- zinc-blende AlP (F-43m), -4.5% uniaxial strain along [110]: GW (G0W0 from PBE) calculated smallest direct gap 3.834 eV [lab value: unstrained AlP (zincblende, F-43m): smallest direct gap 3.62 eV (300 K, excitonic gap, photoluminescence)]
- B2 AlRu (Pm-3m), -3% strain along [111], no Poisson relaxation: PBEsol mean distance to the nearest neighbour 2.500 Å, shortest distance from Ru to its first shell of neighbours 2.500 Å, longest distance from Ru to its first shell of neighbours 2.569 Å